Crystal, Symmetry, Case, Method, Remark, Result
spinel Mg₂VO₄, -, "Cr atom occupying a vanadium lattice site (Cr_V), 1 in 4", optB88-vdW, -, electronic DOS in a window of about ±0.4 eV centered on the Fermi energy 0.363 states/eV per atom; spin polarization near the Fermi level 99.06 %; net magnetic moment of the simulation cell (spin only) 5 Bohr magnetons; max. atomic spin moment ms 1.905 Bohr magnetons
Y2Pt9Ag, P4/mmm, "neutral Ag-on-Pt antisite (site 4 of 4), 24-atom cell, from the pure elements", optB88-vdW, doubtful: it includes the strain energy of another functional's geometry, defect formation enthalpy ΔHf 0.4 eV
LaCN₂F, "Cmcm, #63", "(100) surface, 7.7 Å film", DFT (r2SCAN), -, average distance from each atom to its closest neighbor 1.694 Å; film thickness measured between the outermost atomic centers 6.126 Å; minimum distance between any two atoms 1.222 Å
VIrCuGa, "F4̄3m, #216", -, PET-OMat-S (machine-learned potential), -, ΔHf -0.3 eV per atom
Mg3Cd4S6Se, Cm, "Bi substituting for S (site 2 of 6), 1 in 12", DFT (r2SCAN), -, net magnetic moment of the simulation cell (spin only) 1 Bohr magnetons; max. atomic spin moment ms 0.338 Bohr magnetons
MoIr2Al8, Immm, "neutral Al-on-Ir antisite, 44-atom cell, from the pure elements", hybrid DFT (HSE06), doubtful: it includes the strain energy of another functional's geometry, defect formation enthalpy ΔHf 4.8 eV
alpha-MnO₂, -, "(110) surface, 13.7 Å film", PET-OMat-S (machine-learned potential), not the ground state, surface energy σ 0.7 J/m²
Bi₂O₂Se, "I4/mmm, #139", "Cr atom occupying a Bi lattice site (CrBi), 1 in 10", DFT (r2SCAN), -, unit cell dimension a 3.868 Å; unit-cell parameter c 12.29 Å; atomic volume change ΔΩ/Ω0 -1.240 %